At the r²SCAN, for its lowest face level, Ba₇SrPb₄Ti₄O₂₄ (#215) shows an E_surf of 0.96 J/m^2.